Calculated properties

The band of the bend of OH bonded to two Al and Ru (the higher in wavenumber of 2 such; one mode per cell) at the reacting site after the step Ru(chd)(CO)3 → Ru(chd)(CO)2* + CO (chd = 1,3-cyclohexadiene) on hydroxylated α-Al₂O₃(0001) with a bridging OH density of 15.3 nm⁻² (slab model with a cell area of 1.4 nm²) was studied in r2SCAN+rVV10 (remark: not checked against measurements; the product may have lower forms), where its IR band intensity per simulation cell (electric field along the surface normal) equals 35 km/mol.